Calculated properties

GGA-PBEsol gives YSc3BiTe3 [Amm2] a bulk modulus of 68 GPa.

HSE gives Hg_Se⁰ in Cd1 Hg3 Se1 Te3 [Amm2] (32-atom host supercell, chemical potentials taken from the elemental phases) (remark: doubtful: it includes the strain energy of another functional's geometry) a formation energy E_f of 1.9 eV.